Computed values

Formula  Space group  Method  Result
MgPb  R3̄m, no. 166  GGA-PBEsol  incompressibility 41 GPa
PrCo3Si2  Imma  GGA-PBE  average volume per atom 14.2 Å³ per atom